## hydroxylated α-Al₂O₃(0001) termination with 15.3 μ-OH/nm², C atom (in a molecule with no bond to the surface; bonded to H, 2 C and Co; one of 5 alike) of intact adsorbed CoCp(CO)2, coverage 0.73 per nm²
PBEsol ΔSCF on r2SCAN+rVV10 geometries results
remark: not checked against measurements
core-level C 1s binding-energy shift (relative to C bonded to H, 2 C and Co in gaseous CoCp(CO)2): -0.94 eV

## SiO₂(101) surface (α-cristobalite) bearing 4.9 OH/nm² as single silanols, reaction O-Sb(OEt)2* + H → O-Sb(OEt)* + EtOH (ligand's removal by a hydrogen atom; following O-H* + Sb(OEt)3 → O-Sb(OEt)2* + EtOH; the grafted Sb is bonded to one O of the surface), 1.63 nm² cell
RPBE//r2SCAN+rVV10 results
remark: not checked against measurements; a lower path may exist
energy barrier measured from the adsorbed state: 0.32 eV
transition-state energy relative to the separated reactants: 0.39 eV
reverse reaction barrier relative to the adsorbed product state: 2.04 eV
overall reaction barrier, maximum energy rise from any state to a subsequent state, including product desorption: 0.39 eV

## interstitial O near the interface of orthorhombic HfO2(100) on amorphous SiO2, 1.2 Å into the amorphous SiO2 from interface 1, bonded to 2 O at charge +2, bonded to 1 Hf + 1 Si at charge -2
HISS results
remark: one site in one model; includes a wider rearrangement of the stack; the defect moves or rebonds away from this site; its depth differs with its charge; the same calculation in HSE06 missed its lab check
trap energy above the o-HfO₂ valence band maximum, +2/+1 transition: 1.21 eV
trap energy above the o-HfO₂ valence band maximum, +1/0 transition: 2.31 eV

## tetragonal (P42/nmc) ZrO2 with Er on 6.25% of the cation sites and compensating vacancies on 1.56% of the O sites, clamped to the polar phase's (001) plane at 0% biaxial strain, in its own lowest orientation, one quasi-random Zr30Er2O63 cell
r2SCAN+rVV10 results
remark: this method missed its lab check
energy difference from the polar Pca2_1 film, E − E_film(Pca2_1): 8.5 meV per formula unit

## ferroelectric Pca2_1 Hf₀.₅Zr₀.₅O₂(111) film sandwiched between Ru(0001) electrodes under short-circuit conditions, 6 cation planes thick, ordered alloy, hcp Ru strained to fit the film, abrupt single-domain model, polarization counted from cubic fluorite, with Mo in place of all the outermost cations and 1 O added for each outermost cation at its top interface, polarized away from the top interface, planes counted from the interface that the polarization points away from
r2SCAN+rVV10 results
remark: not checked against measurements
out-of-plane component of the cation–anion relative polar displacement for cation layer 1: -0.09 Å
out-of-plane component of the cation–anion relative polar displacement for cation layer 2: 0.14 Å
out-of-plane component of the cation–anion relative polar displacement for cation layer 3: 0.14 Å
out-of-plane component of the cation–anion relative polar displacement for cation layer 4: 0.14 Å
out-of-plane component of the cation–anion relative polar displacement for cation layer 5: 0.14 Å
out-of-plane component of the cation–anion relative polar displacement for cation layer 6: 0.19 Å

## indium gallium oxide (amorphous, 2 In per 1 Ga), O atom (bonded to 2 In and 1 Ga; 3.43 Å from the defect) at an O vacancy (charge +2; the missing O was bonded to 3 Ga; nearest metals Ga at 2.2 Å, Ga at 2.5 Å, Ga at 2.6 Å, Ga at 2.8 Å and Ga at 3.1 Å)
HSE06 on r2SCAN geometries results
remark: such values missed their lab check; a learned potential made the glass; the structure isn't a minimum in HSE06
¹⁷O quadrupole coupling constant (C_Q): 5.20 MHz

## amorphous InGaZnO₄ cooled from the melt at 270 K/ps, O atom (bonded to 1 Ga and 2 Zn; 3.74 Å from the defect) at interstitial H (charge -1; as a hydroxyl; nearest metals Zn at 2.3 Å, Zn at 2.4 Å, In at 3.0 Å, Ga at 3.0 Å and In at 3.0 Å)
LAK on r2SCAN geometries results
remark: such values missed their lab check; a learned potential made the glass; metals trap two of the electrons, and in HSE06 such forms are almost never as stable as charge +1
¹⁷O quadrupole coupling constant (C_Q): 4.96 MHz

## Si [Fd3̄m, No. 227], bismuth impurity on silicon site at an intrinsic (vacancy-type) Frank partial dislocation, Burgers vector 1/3⟨111⟩, line along ⟨110⟩, fault plane (111), core structure: 5/7 ring, with every atom fourfold, one defect per 15.4 Å of line
dielectric-dependent r2SCAN hybrid on r2SCAN geometries results
remark: the same calculation in r2SCAN missed its lab check
binding energy to the dislocation in charge state +1 (positive = attractive): 0.75 eV

## amorphous oxide with a metal composition of In:Ga:Zn = 1:1:4, Zn atom (bonded to 4 O at 1.97 to 2.09 Å), defect-free, quenched sample 6
r2SCAN results
remark: such values missed their lab check; a learned potential made the glass
C_Q(⁶⁷Zn): 14.9 MHz
η_Q: 0.83

## Ge–O bond cleavage in Ge(OH)₃-OGe(OH)₃ (a cluster model of GeO₂) by HF in aqueous solution, no further explicit waters, etchant at 1 mol/L, associative path
PBE0-D3(BJ)/SMD//B3LYP-D4 results
remark: this method missed its lab check
free energy of the pre-reaction complex with respect to the isolated reactants at 25 °C: -3.8 kJ/mol
Gibbs free energy of the first transition state (Ge-F bond formation and H transfer) relative to the separated reactants at 25 °C: 57.3 kJ/mol
Gibbs energy of the addition intermediate at 25 °C measured from the isolated reactants: -6.3 kJ/mol
free-energy change from the separated reactants to the second transition state (Ge–O bond scission accompanied by hydrogen transfer) at 25 °C: 59.5 kJ/mol
Gibbs free energy change from the separated reactants to the product complex at 25 °C: -6.3 kJ/mol

## one N atom on free-standing monolayer h-BN with a 21.8° tilt boundary of pentagons and heptagons, with B-B bonds, the relaxed defect's two sides differ, and one is called the upper, at the transition state for passing through
r2SCAN+rVV10 results
remark: bonds of the sheet break open; changing places with one of the sheet's atoms may be far easier
out-of-plane height above the sheet mid-plane: -0.03 Å
N Bader charge: -1.65 e
μ_N (PAW sphere): 0.63 μ_B
minimum interatomic distance d_min between guest nitrogen and the sheet's boron: 1.33 Å
greatest distance by which a membrane atom is displaced: 0.67 Å
strain energy of the sheet: 4.30 eV

## reaction Hf(MeCp)2(NH3)* → Hf(MeCp)(NH3)* + (MeCp)* on Hf/N-terminated HfN(100)
optB88-vdW//rev-vdW-DF2 results
remark: the same calculation in rev-vdW-DF2 missed its lab check
intrinsic activation energy of the surface step, from the adsorbed reactant: 0.52 eV